Calculated properties

When one Ir adatom at the triangular-microfaceted B step of the Hf(0001) surface is calculated with transition-state theory on PBEsol (remark: the same calculation in r2SCAN+rVV10 missed its lab check on barriers; the adatom is metastable, as it's lower once it enters or rearranges the surface), the single-path rate of adatom descent at the step via the hopping mechanism at 25 °C is 2.5e-23 s⁻¹, the single-path rate of adatom descent at the step via the hopping mechanism at 100 °C is 2.7e-16 s⁻¹, the single-path rate of adatom descent at the step via the hopping mechanism at 250 °C is 2.8e-08 s⁻¹ and the single-path rate of adatom descent at the step via the hopping mechanism at 400 °C is 0.00077 s⁻¹. We ran transition-state theory on RPBE with r²SCAN+rVV10's prefactor on a lone Zr adatom at a step of Ir(100) whose edge runs along a close-packed row (remark: the same calculation in r2SCAN+rVV10 missed its lab check on barriers) and found that its single-path rate of adatom descent at the step via the hopping mechanism at 25 °C is 1.5e-15 s⁻¹, its single-path rate of adatom descent at the step via the hopping mechanism at 100 °C is 4.4e-10 s⁻¹, its single-path rate of adatom descent at the step via the hopping mechanism at 250 °C is 0.00076 s⁻¹ and its single-path rate of adatom descent at the step via the hopping mechanism at 400 °C is 2.2 s⁻¹.